{"compound": "Zr3TaPt2Ge4", "space_group": "Cm", "method": "r2SCAN meta-GGA", "volume [Å³/atom]": 17.6}
{"compound": "Zr5Te6", "space_group": "P-3m1", "system": "I substituting for Te (site 1 of 3), 1 in 18", "method": "r2SCAN-L", "density of states within about 0.4 eV of the Fermi level [states/eV per atom]": 0.628}
{"compound": "BaLa5S8", "space_group": "I-4", "system": "neutral Ba-on-La antisite (site 1 of 2), 28-atom cell, from the pure elements", "method": "r2SCAN meta-GGA", "defect formation energy [eV]": -0.11}
{"compound": "Ba3NiO4", "space_group": "R-3c", "system": "Ge substituting for Ni, 1 in 4", "method": "HSE12s", "calculated widest gap near the Fermi level [eV]": 2.936, "calculated gap between filled and empty levels [eV]": 2.936, "net spin moment of the cell [μB]": 6, "largest spin moment on one atom [μB]": 1.657}